DFT results

bismuth tribromide (#14), atomically thin sheet, 2 monolayers by r²SCAN+D3(BJ) → cleavage energy 0.17 J/m2
edgarite (Nb3FeS6) (P6322), In substituting for Fe, 1 in 4 by r2SCAN (remark: doubtful: the run may have ended in a false, metastable or unconverged electronic or spin state) → density of states within about 0.4 eV of the Fermi level 0.316 states/eV per atom, spin polarisation near the Fermi level 24.03 %, net spin moment of the cell 2.752 μB, largest spin moment on one atom 1.324 μB
indium aluminum arsenide InAl2As3 (#36), (100) surface plane, 12.3 Å thick layer by HSE12s → ionization potential 5.86 eV
beryllium arsenide BeAs2 (#15) by PBEsol → calculated widest gap near the Fermi level 0.282 eV, calculated gap between filled and empty levels 0.282 eV
Zr-Ti-Al compound Zr2TiAl3 (#194) by PBEsol → calculated band gap 0.00 eV
Nb-Cr-Al compound Nb5Cr4Al (#123), (101) surface plane, 12.2 Å thick layer by HISS (remark: doubtful: it includes the strain energy of another functional's geometry) → surface energy 0.61 J/m2
Cu2Co2Cl6IBr (P1) by PBEsol → bulk modulus 7 GPa
ScAlSe2Te (#44) by LDA → energy of mixing from Sc2Se2Te and Al2Se2Te in the Immm structure 32.58 meV/atom